Q: What does DFT-r2SCAN give for Hf3B4Bi (P-6m2)?
A: The density is 12.49 g/cm³, the energy above competing phases is 123 meV/atom, the cohesive energy is 6.51 eV/atom and the states at Fermi level is 0.19 per eV per atom.

Task: estimate the r2SCAN, against HSE06's band edges result for Au_i in Al5Ga3O16Zn4 (P2).
Answer: defect's deepest level, from the nearer band edge 1.27 eV

Q: What does DFT-r2SCAN give for CsKSn2O3 (R32)?
A: The volume is 24.5 Å³/atom.

Q: What does DFT-r2SCAN give for CeCo27Mn26 (Pm-3m)?
A: The density is 8.26 g/cm³, the energy above competing phases is 72 meV/atom, the cohesive energy is 4.11 eV/atom and the states at Fermi level is 0.70 per eV per atom.

Q: What does r2SCAN+rVV10 give for KC7Bi3 (P6/m)?
A: The magnetic moment is 0.00 μB/atom.

Task: estimate the DFT-r2SCAN result for As3Cu2ScTi (R3m).
Answer: formation energy -0.74 eV/atom

Task: estimate the DFT-HSE06 result for La2O10Th2U (R-3m).
Answer: calculated band gap 2.84 eV

Task: estimate the r2SCAN+rVV10 result for BiSe2 (11-20) (P-3m1).
Answer: work function 4.94 eV

Task: estimate the DFT-r2SCAN result for GaMo3Si5 (P2).
Answer: magnetic moment 0.00 μB/atom

Task: estimate the r2SCAN+rVV10 result for AlNaTe2 (Pna2_1).
Answer: density 4.02 g/cm³, energy above competing phases 17 meV/atom and cohesive energy 3.27 eV/atom

Q: What does DFT-r2SCAN give for Nb4O23Sr13 (C2)?
A: The magnetic moment is 0.00 μB/atom.

Task: estimate the DFT-r2SCAN result for FeO4V (P-43m).
Answer: mean linear thermal expansion at 300 K in the full quasi-harmonic approximation by r2SCAN -0.2 10⁻⁶/K and share of the positive part of the expansion at 300 K that modes with a negative Grüneisen parameter cancel, by r2SCAN 109 %